We ran DD-PBE0 on HSE06 geometries on a magnesium–vacancy defect pair (Mg<sub>B</sub>–Vac<sub>N</sub>) in cubic BN (charge -1, spin 1/2, about Cs symmetry, nucleus: B with 3 N at 1.54 to 1.55 Å, with the most spin) and found that its isotropic component of the boron-11 hyperfine interaction is 247 MHz, its axial part b of the boron-11 hyperfine tensor (where A∥ = a + 2b) is 39.2 MHz, its ¹¹B nuclear quadrupole coupling eQV_zz/h is -1.02 MHz and its spin density integrated over the atom's Voronoi cell is 0.522 electrons.